Calculated properties

crystal  space group  system  method  remark  result
ScSbFe2O6  R3  -  DFT (PBEsol)  not the ground state  density of states N(E) averaged over approximately E_F ± 0.2 eV 0.569 states/eV per atom; spin polarisation near the Fermi level -99.17 %; largest local spin magnetic moment μ_spin 3.496 μB
CuInAl3GaO8  R3m  -1% biaxial strain in the (0001) plane  DFT (PBEsol)  -  V/N 10.0 A^3/atom